the reaction Ru(C2H4)* → Ru* + C2H4* on Ru(10-11) by rev-vdW-DF2 (remark: DFT didn't follow the whole path) => Ru-C distance in the transition state (breaking bond) 2.23 Å, magnitude of the transition state's imaginary frequency (rigid slab) 173 cm-1, net Bader charge on the adsorbate in the transition state -0.26 e, zero-point correction to the forward barrier -0.07 eV